| Crystal | Symmetry | Case | Method | Remark | Result |
|---|---|---|---|---|---|
| Li7TaO6 | R3 | - | DFT-LDA | - | formation energy from the elements -2.52 eV/atom |
| Fe₂CoPt | P4mm, tetragonal | - | DFT (PBEsol) | - | ρ 12.48 g/cm³; ⟨dNN⟩ 2.497 Å; unit-cell edge length a 2.698 Å; lattice parameter c 20.05 Å; mean bond length between the Pt site and its 14 nearest neighbours 2.787 Å |
| AlGaN2 | P4/mmm | - | DFT (PBEsol) | - | isotropic shear modulus μ (Hill approximation) 184.0 GPa; isotropic Young's modulus in the Voigt–Reuss–Hill (VRH) scheme 442.9 GPa; C11 545.5 GPa; C12 28.24 GPa; C13 173.5 GPa |
| Mn4GaAlB4 | C2/m | - | SevenNet-0 (machine-learned potential) | - | isotropic shear modulus μ (Hill approximation) 63.31 GPa; isotropic Young's modulus in the Voigt–Reuss–Hill (VRH) scheme 172.5 GPa |
| Ta₂W₂Se₅Te₃ | P3m1, trigonal | - | PBE+SOC | doubtful: the average over energy may be far from the value at the Fermi level itself, and can even change the other way | electronic density of states near the Fermi level (within about 0.4 eV) 0.416 states/eV per atom |
| TaGe2 | I4/mmm | +3% uniaxial strain along [100] | DFT-LDA | - | electronic density of states near the Fermi level (within about 0.2 eV) 0.265 states/eV per atom; mean magnitude of the group velocity on the Fermi surface 8.008 10⁵ m/s; energy difference ΔE with respect to the unstrained lattice 8.739 meV atom⁻¹; uniaxial stress (tension positive) 5.645 GPa |
| GeBi₂Te₄ | - | atomically thin sheet, +1% in-plane biaxial strain | PET-OMAD-S (machine-learned potential) | - | energy difference ΔE with respect to the unstrained lattice 0.991 meV atom⁻¹; mean normal membrane stress (tension positive) 0.691 N/m |
| Ba₂ScTaO₆ | P4/mmm, tetragonal | - | SevenNet-l3i5 (machine-learned potential) | - | C44 82.79 GPa; Poisson's ratio (Voigt–Reuss–Hill average) 0.241; polycrystalline longitudinal elastic wave velocity vl 6.136 km/s; transverse sound velocity vt of the polycrystalline aggregate 3.583 km/s; ΘD (elastic) 485.6 K |